DFT results

1. Ga4 Ru2 Zr3 (space group C2/m): DFT-r2SCAN plasma frequency 2.96 eV, rms Fermi velocity 2.93 ×10⁵ m/s, resistivity times mean free path 18.6 ×10⁻¹⁶ Ω m², lowest plasma frequency 2.35 eV, highest plasma frequency 3.52 eV, resistivity times mean free path along best axis 13.7 ×10⁻¹⁶ Ω m²
2. HfMnNi6 (space group P63/mmc): DFT-r2SCAN plasma frequency 3.61 eV, rms Fermi velocity 3.00 ×10⁵ m/s, resistivity times mean free path 13.6 ×10⁻¹⁶ Ω m², lowest plasma frequency 3.43 eV, highest plasma frequency 3.94 eV, resistivity times mean free path along best axis 12.0 ×10⁻¹⁶ Ω m²
3. NbFeAl (space group Imma): DFT-r2SCAN plasma frequency 2.02 eV, rms Fermi velocity 1.92 ×10⁵ m/s, resistivity times mean free path 26.0 ×10⁻¹⁶ Ω m², lowest plasma frequency 1.84 eV, highest plasma frequency 2.18 eV, resistivity times mean free path along best axis 23.4 ×10⁻¹⁶ Ω m²
4. Sr2ScGeS5 (space group Cmc21): DFT-r2SCAN plasma frequency 2.20 eV, rms Fermi velocity 8.58 ×10⁵ m/s, resistivity times mean free path 94.8 ×10⁻¹⁶ Ω m², lowest plasma frequency 0.10 eV, highest plasma frequency 3.80 eV, resistivity times mean free path along best axis 32.3 ×10⁻¹⁶ Ω m²